First-principles data

A neutral selenium monovacancy (V(Se)) in NiSe [#164] (36 atoms per supercell) was studied in r2SCAN+rVV10, where its average outward displacement of the defect's nearest neighbors equals 0.003 Å and its maximum host-atom displacement equals 0.056 Å. The (11-20) surface of GdTlSe2 [R-3m] (8.3 Å film) was studied in HSEsol, where its VBM depth below vacuum equals 4.84 eV. LuSF [#166] was studied in HSE06 hybrid DFT, where its calculated smallest valence-to-conduction band gap at the same k-point equals 4.352 eV. Within DFT (PBEsol), a (110)-oriented SnIrSe surface [#14] (film 8.6 angstroms in thickness) is found to have a surface energy of 1.46 J/m2. Within HSE06 hybrid DFT, a (101̄0)-oriented ZnMn₂C surface [#194] (film 4.9 angstroms in thickness) is found to have a magnetic moment per atom of 1.78 μB per atom. The (110) surface of MoCr [Pm-3m] (10.5 Å film) was studied in HSE12s, where its WF equals 4.72 eV. a (101)-oriented RhFe₄Zr₅ surface [#123] (film 6.2 angstroms in thickness) was studied in r2SCAN meta-GGA, where its WF equals 3.74 eV. Within DFT (PBEsol), W₄TaTi [#65] is found to have a calculated energy gap of 0.00 eV.